Simulation summary

compound & symmetry & case & functional & remark & result \\
\hline
Ta5B6 & Cmmm & r2SCAN structure, axes a < c < b & HSE06 + Boltzmann transport with a constant relaxation time & the same calculation in r2SCAN missed its lab check on Hall coefficients for a constant mean free path & weak-field ordinary Hall coefficient at 295 K with the magnetic field along the a axis -6.50 ×10⁻¹⁰ m³/C; ordinary low-field Hall coefficient RH for B ∥ b at 295 K (negative for electrons) -2.86 ×10⁻¹⁰ m³/C; ordinary Hall resistivity per unit field ρH/B at 295 K for weak B along c (negative for electron-like conduction) -1.19 ×10⁻¹⁰ m³/C; orientationally averaged weak-field ordinary Hall coefficient at 295 K -3.52 ×10⁻¹⁰ m³/C \\
gamma-MoNi3 & - & r2SCAN-optimized geometry with lattice parameters a < c < b & r²SCAN + spin-orbit coupling + Boltzmann transport with a constant relaxation time & the same calculation in r2SCAN missed its lab check on Hall coefficients for a constant mean free path; a component's sign depends on the scattering that is assumed; so anisotropic that a polycrystal's value can lie far from the mean & weak-field ordinary Hall coefficient at 295 K with the magnetic field along the a axis 3.27 ×10⁻¹⁰ m³/C; ordinary low-field Hall coefficient RH for B ∥ b at 295 K (negative for electrons) 1.66 ×10⁻¹⁰ m³/C; ordinary Hall resistivity per unit field ρH/B at 295 K for weak B along c (negative for electron-like conduction) 0.860 ×10⁻¹⁰ m³/C; orientationally averaged weak-field ordinary Hall coefficient at 295 K 1.93 ×10⁻¹⁰ m³/C \\
C14 Laves phase Na2Ba & P63/mmc & r2SCAN structure & HSE06 + Boltzmann transport with a constant mean free path & the same calculation in r2SCAN missed its lab check; a lower, magnetic state may exist & weak-field ordinary Hall coefficient at 295 K with the magnetic field along the a axis -5.71 ×10⁻¹⁰ m³/C; ordinary Hall resistivity per unit field ρH/B at 295 K for weak B along c (negative for electron-like conduction) -10.5 ×10⁻¹⁰ m³/C; orientationally averaged weak-field ordinary Hall coefficient at 295 K -7.29 ×10⁻¹⁰ m³/C \\
CaAuAl & Pnma & r2SCAN structure, axes b < a < c & r²SCAN + spin-orbit coupling + Boltzmann transport with a constant relaxation time & the same calculation in r2SCAN missed its lab check on Hall coefficients for a constant mean free path & weak-field ordinary Hall coefficient at 295 K with the magnetic field along the a axis 2.67 ×10⁻¹⁰ m³/C; ordinary low-field Hall coefficient RH for B ∥ b at 295 K (negative for electrons) -4.63 ×10⁻¹⁰ m³/C; ordinary Hall resistivity per unit field ρH/B at 295 K for weak B along c (negative for electron-like conduction) 2.84 ×10⁻¹⁰ m³/C; orientationally averaged weak-field ordinary Hall coefficient at 295 K 0.293 ×10⁻¹⁰ m³/C \\
Hg2AsF6 & C2/m, No. 12 & r2SCAN-optimized geometry with lattice parameters a < c < b & PBEsol + Boltzmann transport with a constant mean free path & the same calculation in r2SCAN missed its lab check; without dispersion, so weakly bound layers or chains may lie too far apart; so anisotropic that a polycrystal's value can lie far from the mean; numerically unsure, as it hardly conducts in one direction & orientationally averaged weak-field ordinary Hall coefficient at 295 K 27.7 ×10⁻¹⁰ m³/C \\
lithium monoboride & P63/mmc, No. 194 & after r2SCAN structural relaxation & r²SCAN + Boltzmann transport with a constant relaxation time & this method missed its lab check on Hall coefficients for a constant mean free path; the lattice has imaginary phonons at 295 K in one or more functionals; the mean Hall coefficient's sign depends on the scattering that is assumed; so anisotropic that a polycrystal's value can lie far from the mean & weak-field ordinary Hall coefficient at 295 K with the magnetic field along the a axis 1.09 ×10⁻¹⁰ m³/C; ordinary Hall resistivity per unit field ρH/B at 295 K for weak B along c (negative for electron-like conduction) 7.88 ×10⁻¹⁰ m³/C; orientationally averaged weak-field ordinary Hall coefficient at 295 K 3.35 ×10⁻¹⁰ m³/C \\
titanium diarsenide & Pnnm, No. 58 & relaxed using the r2SCAN functional, c the shortest axis and b the longest & r²SCAN + Boltzmann transport with a constant relaxation time & this method missed its lab check on Hall coefficients for a constant mean free path; so anisotropic that a polycrystal's value can lie far from the mean & weak-field ordinary Hall coefficient at 295 K with the magnetic field along the a axis -20.9 ×10⁻¹⁰ m³/C; ordinary low-field Hall coefficient RH for B ∥ b at 295 K (negative for electrons) -4.77 ×10⁻¹⁰ m³/C; ordinary Hall resistivity per unit field ρH/B at 295 K for weak B along c (negative for electron-like conduction) -45.4 ×10⁻¹⁰ m³/C; orientationally averaged weak-field ordinary Hall coefficient at 295 K -23.7 ×10⁻¹⁰ m³/C \\
LiMg2Ga & Fm-3m, No. 225 & after r2SCAN structural relaxation & HSE06 + Boltzmann transport with a constant relaxation time & the same calculation in r2SCAN missed its lab check on Hall coefficients for a constant mean free path & ordinary RH (295 K, B → 0) 7.45 ×10⁻¹⁰ m³/C \\
Y5Al3C4 & P4/mbm, No. 127 & after r2SCAN structural relaxation & PBEsol + Boltzmann transport with a constant mean free path & the same calculation in r2SCAN missed its lab check & weak-field ordinary Hall coefficient at 295 K with the magnetic field along the a axis -0.658 ×10⁻¹⁰ m³/C; ordinary Hall resistivity per unit field ρH/B at 295 K for weak B along c (negative for electron-like conduction) -10.6 ×10⁻¹⁰ m³/C; orientationally averaged weak-field ordinary Hall coefficient at 295 K -3.97 ×10⁻¹⁰ m³/C \\
ZrCu2Zn & Fm-3m, No. 225 & after r2SCAN structural relaxation & r²SCAN + spin-orbit coupling + Boltzmann transport with a constant relaxation time & the same calculation in r2SCAN missed its lab check on Hall coefficients for a constant mean free path & ordinary RH (295 K, B → 0) 1.06 ×10⁻¹⁰ m³/C \\
SrNi2As2 & I4/mmm, No. 139 & after r2SCAN structural relaxation & LAK + Boltzmann transport with a constant relaxation time & the same calculation in r2SCAN missed its lab check on Hall coefficients for a constant mean free path; so anisotropic that a polycrystal's value can lie far from the mean & weak-field ordinary Hall coefficient at 295 K with the magnetic field along the a axis 1.21 ×10⁻¹⁰ m³/C; ordinary Hall resistivity per unit field ρH/B at 295 K for weak B along c (negative for electron-like conduction) -1.31 ×10⁻¹⁰ m³/C; orientationally averaged weak-field ordinary Hall coefficient at 295 K 0.372 ×10⁻¹⁰ m³/C \\
hexagonal magnesium diboride & - & after r2SCAN structural relaxation & LAK + Boltzmann transport with a constant relaxation time & the same calculation in r2SCAN missed its lab check on Hall coefficients for a constant mean free path & weak-field ordinary Hall coefficient at 295 K with the magnetic field along the a axis -0.655 ×10⁻¹⁰ m³/C; ordinary Hall resistivity per unit field ρH/B at 295 K for weak B along c (negative for electron-like conduction) 2.23 ×10⁻¹⁰ m³/C; orientationally averaged weak-field ordinary Hall coefficient at 295 K 0.307 ×10⁻¹⁰ m³/C \\
Lu5Si3 & P63/mcm, No. 193 & after r2SCAN structural relaxation & r²SCAN + Boltzmann transport with a constant relaxation time & this method missed its lab check on Hall coefficients for a constant mean free path & weak-field ordinary Hall coefficient at 295 K with the magnetic field along the a axis -16.2 ×10⁻¹⁰ m³/C; ordinary Hall resistivity per unit field ρH/B at 295 K for weak B along c (negative for electron-like conduction) -28.5 ×10⁻¹⁰ m³/C; orientationally averaged weak-field ordinary Hall coefficient at 295 K -20.3 ×10⁻¹⁰ m³/C \\
YNi4B & P6/mmm & r2SCAN structure & HSE06 + Boltzmann transport with a constant mean free path & the same calculation in r2SCAN missed its lab check; a component's sign depends on the scattering that is assumed; so anisotropic that a polycrystal's value can lie far from the mean & weak-field ordinary Hall coefficient at 295 K with the magnetic field along the a axis 1.98 ×10⁻¹⁰ m³/C; ordinary Hall resistivity per unit field ρH/B at 295 K for weak B along c (negative for electron-like conduction) 1.38 ×10⁻¹⁰ m³/C; orientationally averaged weak-field ordinary Hall coefficient at 295 K 1.78 ×10⁻¹⁰ m³/C \\
LiPdH & P4/mmm, No. 123 & after r2SCAN structural relaxation & r²SCAN + spin-orbit coupling + Boltzmann transport with a constant relaxation time & the same calculation in r2SCAN missed its lab check on Hall coefficients for a constant mean free path; a component's sign depends on the scattering that is assumed & weak-field ordinary Hall coefficient at 295 K with the magnetic field along the a axis -1.60 ×10⁻¹⁰ m³/C; ordinary Hall resistivity per unit field ρH/B at 295 K for weak B along c (negative for electron-like conduction) 3.05 ×10⁻¹⁰ m³/C; orientationally averaged weak-field ordinary Hall coefficient at 295 K -0.049 ×10⁻¹⁰ m³/C \\
Y3Pd2 & R-3, No. 148 & after r2SCAN structural relaxation & r²SCAN + spin-orbit coupling + Boltzmann transport with a constant mean free path & the same calculation in r2SCAN missed its lab check; a lower, magnetic state may exist & weak-field ordinary Hall coefficient at 295 K with the magnetic field along the a axis -0.562 ×10⁻¹⁰ m³/C; ordinary Hall resistivity per unit field ρH/B at 295 K for weak B along c (negative for electron-like conduction) 0.663 ×10⁻¹⁰ m³/C; orientationally averaged weak-field ordinary Hall coefficient at 295 K -0.154 ×10⁻¹⁰ m³/C \\
InTaSe2 & P-6m2, No. 187 & after r2SCAN structural relaxation & PBEsol + Boltzmann transport with a constant relaxation time & the same calculation in r2SCAN missed its lab check on Hall coefficients for a constant mean free path; the lattice has imaginary phonons at 295 K in one or more functionals; a component's sign depends on the scattering that is assumed & weak-field ordinary Hall coefficient at 295 K with the magnetic field along the a axis 3.59 ×10⁻¹⁰ m³/C; ordinary Hall resistivity per unit field ρH/B at 295 K for weak B along c (negative for electron-like conduction) -4.43 ×10⁻¹⁰ m³/C; orientationally averaged weak-field ordinary Hall coefficient at 295 K 0.915 ×10⁻¹⁰ m³/C \\
hexagonal tungsten carbide & - & after r2SCAN structural relaxation & HSE06 + Boltzmann transport with a constant relaxation time & the same calculation in r2SCAN missed its lab check on Hall coefficients for a constant mean free path & weak-field ordinary Hall coefficient at 295 K with the magnetic field along the a axis 21.4 ×10⁻¹⁰ m³/C; ordinary Hall resistivity per unit field ρH/B at 295 K for weak B along c (negative for electron-like conduction) 24.2 ×10⁻¹⁰ m³/C; orientationally averaged weak-field ordinary Hall coefficient at 295 K 22.3 ×10⁻¹⁰ m³/C \\
Heusler Pd2HfAl & Fm-3m & r2SCAN structure & r²SCAN + Boltzmann transport with a constant mean free path & this method missed its lab check; the lattice has imaginary phonons at 295 K in one or more functionals; the bands' parts of the mean Hall coefficient nearly cancel, so unequal scattering could change even its sign & ordinary RH (295 K, B → 0) 0.123 ×10⁻¹⁰ m³/C \\
TiNiSi-type LaPtSn & Pnma, No. 62 & r2SCAN-relaxed structure, b < a < c & r²SCAN + Boltzmann transport with a constant mean free path & this method missed its lab check; the mean Hall coefficient's sign depends on the scattering that is assumed; the bands' parts of the mean Hall coefficient nearly cancel, so unequal scattering could change even its sign; so anisotropic that a polycrystal's value can lie far from the mean & weak-field ordinary Hall coefficient at 295 K with the magnetic field along the a axis 4.39 ×10⁻¹⁰ m³/C; ordinary low-field Hall coefficient RH for B ∥ b at 295 K (negative for electrons) -8.93 ×10⁻¹⁰ m³/C; ordinary Hall resistivity per unit field ρH/B at 295 K for weak B along c (negative for electron-like conduction) 4.00 ×10⁻¹⁰ m³/C; orientationally averaged weak-field ordinary Hall coefficient at 295 K -0.180 ×10⁻¹⁰ m³/C \\
La2Rh7 & R-3m, No. 166 & after r2SCAN structural relaxation & r²SCAN + Boltzmann transport with a constant mean free path & this method missed its lab check; the bands' parts of the mean Hall coefficient nearly cancel, so unequal scattering could change even its sign; so anisotropic that a polycrystal's value can lie far from the mean & weak-field ordinary Hall coefficient at 295 K with the magnetic field along the a axis 0.174 ×10⁻¹⁰ m³/C; ordinary Hall resistivity per unit field ρH/B at 295 K for weak B along c (negative for electron-like conduction) 2.03 ×10⁻¹⁰ m³/C; orientationally averaged weak-field ordinary Hall coefficient at 295 K 0.792 ×10⁻¹⁰ m³/C \\
ditantalum nitride & P-3m1, No. 164 & after r2SCAN structural relaxation & r²SCAN + Boltzmann transport with a constant mean free path & this method missed its lab check & weak-field ordinary Hall coefficient at 295 K with the magnetic field along the a axis -0.904 ×10⁻¹⁰ m³/C; ordinary Hall resistivity per unit field ρH/B at 295 K for weak B along c (negative for electron-like conduction) -1.30 ×10⁻¹⁰ m³/C; orientationally averaged weak-field ordinary Hall coefficient at 295 K -1.03 ×10⁻¹⁰ m³/C \\
HfAu & P4/nmm, No. 129 & after r2SCAN structural relaxation & r²SCAN + spin-orbit coupling + Boltzmann transport with a constant relaxation time & the same calculation in r2SCAN missed its lab check on Hall coefficients for a constant mean free path; a component's sign depends on the scattering that is assumed & weak-field ordinary Hall coefficient at 295 K with the magnetic field along the a axis -0.495 ×10⁻¹⁰ m³/C; ordinary Hall resistivity per unit field ρH/B at 295 K for weak B along c (negative for electron-like conduction) 2.01 ×10⁻¹⁰ m³/C; orientationally averaged weak-field ordinary Hall coefficient at 295 K 0.339 ×10⁻¹⁰ m³/C \\
zirconium monobromide & R-3m, No. 166 & after r2SCAN structural relaxation & PBEsol + Boltzmann transport with a constant mean free path & the same calculation in r2SCAN missed its lab check; without dispersion, so weakly bound layers or chains may lie too far apart; its Fermi surface is small, so slight doping could change this greatly; it has a gap, or nearly one, in some functional, so may be no metal; the mean Hall coefficient's sign depends on the scattering that is assumed; so anisotropic that a polycrystal's value can lie far from the mean; numerically unsure, as it hardly conducts in one direction & weak-field ordinary Hall coefficient at 295 K with the magnetic field along the a axis -194 ×10⁻¹⁰ m³/C; ordinary Hall resistivity per unit field ρH/B at 295 K for weak B along c (negative for electron-like conduction) -0.642 ×10⁻¹⁰ m³/C; orientationally averaged weak-field ordinary Hall coefficient at 295 K -129 ×10⁻¹⁰ m³/C \\